Calculated properties

GaSeI (space group C2/m) by LDA (remark: doubtful) → mean electron mass 0.34 m_e